First-principles data

Calculations on interstitial H in amorphous InGaZnO4 of low density (5.24 g/cm³) (168-atom sample no. 5) with HISS + transition-state theory with r2SCAN prefactors (remark: a learned potential made the glass; the activation energy is too high, to judge by measurements) yield a defect diffusivity at 100 °C in charge state +1, as log10(D in cm²/s) of -17.3, a defect diffusivity at 200 °C in charge state +1, as log10(D in cm²/s) of -13.8, a defect diffusivity at 300 °C in charge state +1, as log10(D in cm²/s) of -11.6 and a defect diffusivity at 400 °C in charge state +1, as log10(D in cm²/s) of -10.1.